formula; symmetry; system; theory; remark; result
monoclinic ZrO2; P21/c; Hf on Zr's site next to interstitial O, charge +2, atom: Hf with 7 O at 2.03 to 2.27 Å, part of the defect; PBEsol ΔSCF on r²SCAN geometries; "such values missed their lab check, which had only other elements; the frozen core may make Hf's shifts 10 to 20% too large"; core-level Hf 4f binding-energy shift (relative to Hf on Zr's site at charge 0) 0.52 eV
AlN(101̄0) with 1 ML OH atop surface Al and 1 ML H atop surface N (one per site); -; "band of the Al-O stretch of OH bonded to Al (mixed with the bend of OH bonded to Al; 3 modes per cell) at the reacting site before the step O-H* + Hf(NMe2)4 → O-Hf(NMe2)3* + HNMe2, supercell cross-section 0.9 nm²"; rev-vdW-DF2; -; mean length of the stretching bonds 1.752 Å